Simulation summary

## Mg5PdZn2 (Fmmm), Ni substituting for Pd, 1 in 4
HSE06 results
substitution energy: 1.75 eV

## hexagonal perovskite Ba5Nb4O15, Ga on the Nb site (3-fold site), substituted fraction x = 1/4
optB88-vdW results
net spin moment of the cell: 2.001 μB
largest spin moment on one atom: 0.524 μB